First-principles data

Within PBEsol on HSE06 geometries, a Ga–vacancy defect pair (GaAl–VAl) in aluminium nitride (charge 0, spin 3/2, about Cs symmetry, nucleus: Al with 4 N at 1.87 to 1.89 Å, 1.88 Å from the atom with the most spin, mean of 2 alike) is found to have a quadrupole coupling eQVzz/h of ²⁷Al of 2.75 MHz and a net spin on the atom (in its Voronoi cell) of 0.005 electrons.